First-principles data

PET-OMAD-S (machine-learned potential) run on NaZr2BiTe2 in R-3m, no. 166, under 3 GPa (remark: doubtful: it relaxed to a cell whose proportions differ from the given one's by over 8%) finished: min. optical phonon freq. at Γ (imag. as negative) = 71.58 cm⁻¹
GGA-PBEsol run on Ba2Al7Si in P-4m2, no. 115 finished: min. optical phonon freq. at Γ (imag. as negative) = 46.87 cm⁻¹, phonon contribution to the basal-plane electrical resistivity at room temperature = 19.60 μΩ·cm, phonon-limited electrical resistivity ρc at room temperature = 200.5 μΩ·cm, λ = 0.366, electronic MFP λe (T = 300 K) = 8.640 nm
PET-OMat-S (machine-learned potential) run on α-Sn in Fd-3m, -0.5% biaxial strain in the (110) plane finished: min. optical phonon freq. at Γ (imag. as negative) = 179.3 cm⁻¹
GGA-PBEsol run on Mo4MgGeC2 in P-6m2, no. 187 finished: min. optical phonon freq. at Γ (imag. as negative) = 77.74 cm⁻¹, phonon contribution to the basal-plane electrical resistivity at room temperature = 22.16 μΩ·cm, phonon-limited electrical resistivity ρc at room temperature = 247.7 μΩ·cm, λ = 0.548, electronic MFP λe (T = 300 K) = 4.015 nm
r²SCAN run on SnPb3S3Se in Pmmm, no. 47 finished: min. optical phonon freq. at Γ (imag. as negative) = -87.52 cm⁻¹
r²SCAN run on Co2GeS4 in I-42m finished: min. optical phonon freq. at Γ (imag. as negative) = 129.4 cm⁻¹
HISS run on MgPb3O4 in P-43m, no. 215 finished: min. optical phonon freq. at Γ (imag. as negative) = -216.3 cm⁻¹
PET-OMat-S (machine-learned potential) run on Hf3TaC4 in I4/mmm, no. 139 finished: min. optical phonon freq. at Γ (imag. as negative) = 144.1 cm⁻¹
GGA-PBEsol run on CdZn4Se4Te in R3m, no. 160, under 2 GPa finished: min. optical phonon freq. at Γ (imag. as negative) = 21.47 cm⁻¹
PET-OMAD-S (machine-learned potential) run on RbScO2 in P4/nmm, no. 129 finished: min. optical phonon freq. at Γ (imag. as negative) = 76.73 cm⁻¹, mean phonon thermal conductivity κph at a temperature of 300 K = 5.028 W m⁻¹ K⁻¹, in-plane (⊥ c) lattice thermal conductivity at room temperature = 6.145 W m⁻¹ K⁻¹, c-axis phonon thermal conductivity κph at room temperature = 2.794 W m⁻¹ K⁻¹, κl,avg (300 K, no isotope scattering) = 5.048 W m⁻¹ K⁻¹
PET-OMAD-S (machine-learned potential) run on ZrRhNiCu in Pmmm, no. 47 finished: min. optical phonon freq. at Γ (imag. as negative) = 144.9 cm⁻¹
r²SCAN run on Mg2Ge3S3Se2 in R-3m, no. 166 finished: min. optical phonon freq. at Γ (imag. as negative) = -71.77 cm⁻¹